Computed values

Crystal; Symmetry; System; Theory; Remark; Result
orthorhombic Sc23TaTe12S24; Pmm2; -; HSEsol; -; calculated band gap 0.5 eV
(11-22)-oriented trigonal LiTa2S6 surface; P-31m; -; r2SCAN+D4; -; surface energy 0.2 J/m²
(1-12)-oriented triclinic Sr16Ge3As2Te7 surface; P1; -; r2SCAN+rVV10; may be polar; surface energy 0.7 J/m²
(010)-oriented orthorhombic Ta2FeOsAl2 surface; Cmcm; -; r2SCAN; -; work function 4.5 eV
monoclinic K5Pt2H2S4O12ICl4; Cm; start: r²SCAN; GW (G₀W₀@r2SCAN); -; calculated band gap 2.8 eV
(101)-oriented orthorhombic ZrRuTe surface; Pnma; -; r2SCAN; -; work function 3.7 eV
orthorhombic Cr2WO6; Pbcn; -; r2SCAN+U; -; calculated band gap 1.8 eV
NaInS2; R-3m; -; r2SCAN; -; "density 3.99 g/cm³; energy above competing phases -72 meV/atom; cohesive energy 3.45 eV/atom"
Y5Co4Al3; Pm; -; r2SCAN; -; "largest atomic moment 1.43 μB; magnetisation 0.00 T; size of the spin polarisation at Fermi level 5 %"
orthorhombic Hf4Ge2Si4SbTe; Amm2; -; r2SCAN+rVV10; -; bulk modulus 116 GPa
CsMg6Ti11Cd3ZnB30; Cm; -; r2SCAN; -; "density 4.05 g/cm³; energy above competing phases 58 meV/atom; cohesive energy 5.57 eV/atom; states at Fermi level 0.17 per eV per atom"
Ni4FeO5; I4/m; -; r2SCAN; -; bulk modulus 210 GPa
CsRh4Al2Si2; P4/mmm; -; r2SCAN; -; "shear modulus 47 GPa; Young's modulus 114 GPa"
(131)-oriented orthorhombic Mo3NiPt2 surface; Cmmm; -; r2SCAN; -; adsorption energy of F by r2SCAN -1.33 eV
NiPt; Pm; -; r2SCAN; -; "density 15.88 g/cm³; energy above competing phases 42 meV/atom; cohesive energy 5.26 eV/atom; states at Fermi level 0.76 per eV per atom"
monoclinic Li47TcO23N; Pm; -; r2SCAN; -; calculated band gap 1.6 eV
tetragonal Na2BaCrO5; I4/mcm; -; r2SCAN; -; energy of formation -2.2 eV per atom
rhombohedral Cu3Be8Zn; R3m; -; r2SCAN; -; net moment 0.0 μB per atom
trigonal In2Ga2V2O11; P321; -; HSE06; -; "calculated least direct gap 4.66 eV; calculated band gap with spin-orbit coupling 4.55 eV"
cubic LiNiSb; F-43m; -; r2SCAN+rVV10; -; "density 6.24 g/cm³; energy above competing phases 99 meV/atom; cohesive energy 3.45 eV/atom; states at Fermi level 0.53 per eV per atom"
(310)-oriented zircon-type scandium orthophosphate surface; I41/amd; -; r2SCAN; -; surface energy 0.9 J/m²
orthorhombic Dy3InSe6; Pnnm; gap: HSE06, wavelength: 589, thickness: 500; r2SCAN with independent particles and HSE06's gap, where absorption reaches 1 per μm; 0.43 eV above the gap; photon energy at which absorption reaches 1 per μm 1.81 eV
Sr3Ga3Sn2TaO14; P321; -; HSE06; -; net moment 0.0 μB per atom
In; Pmmm; -; r2SCAN+rVV10; -; energy of formation 0.0 eV per atom
(211)-oriented tetragonal BaAgZnAlTe4 surface; I-4; -; r2SCAN+rVV10; -; surface energy 0.4 J/m²
monoclinic Sn9Sb6OSe2; Cm; -; r2SCAN; -; energy of formation -0.2 eV per atom
hexagonal B25C6N25; P-6m2; -; HSE06; -; calculated band gap 0.0 eV
rhombohedral LaYSeS; R3m; -; PBEsol; -; volume 24 Å³ per atom
hexagonal UMg15Hf15VB64; P6/mmm; -; PBEsol; the magnetic order is undecided; net moment 0.0 μB per atom
orthorhombic CaLa8Ru27Si17C; Amm2; -; r2SCAN; -; net moment 0.0 μB per atom
La6AgSb5; C2/m; -; r2SCAN; -; mean energy of a set of vacancies 2.27 eV
(11-21)-oriented hexagonal HfCoGa surface; P-62m; -; r2SCAN; on the HfCo side of (11−21), next to Co and Hf; "barrier to splitting adsorbed N2 in r2SCAN 1.11 eV; transition-state energy for splitting N2 in r2SCAN -0.37 eV"